DFT results

Hf₃ZrBN₃ (Pm3̄m)
functional: r²SCAN
Hf 5d contribution to N(EF) in states per eV per Hf atom: 0.29
Zr 4d contribution to N(EF) in states per eV per Zr atom: 0.57
B 2p contribution to N(EF) in states per eV per B atom: 0.28
N 2p contribution to N(EF) in states per eV per N atom: 0.096

CaRuZn (Imma)
functional: r²SCAN
incompressibility: 101 GPa

SrLa2Zn9 (R-3m)
functional: r²SCAN
incompressibility: 62 GPa

La2SnI8 (C2/m)
functional: r2SCAN + spin-orbit coupling
VB spin splitting: 0.00 meV
k-linear spin-splitting coefficient of the valence band: 0.00 eV Å
CB spin splitting: 0.00 meV
conduction band spin splitting parameter αc: 0.00 eV Å

La₂MgPt₄Zn₃ (P4̄m2)
functional: r²SCAN
average Bader volume of La: 21.4 Å³
average Bader volume of Mg: 6.2 Å³
average Bader volume of Pt: 26.1 Å³
average Bader volume of Zn: 14.1 Å³

NaTeI4 (I-4m2)
functional: r2SCAN+rVV10
mean atomic volume: 39.0 Å³/atom

K₂ErBiTe₄ (P2/m)
functional: r2SCAN+rVV10
mean atomic volume: 35.4 Å³/atom

Ti₄SiC₂S (P6̄m2)
functional: r²SCAN
incompressibility: 180 GPa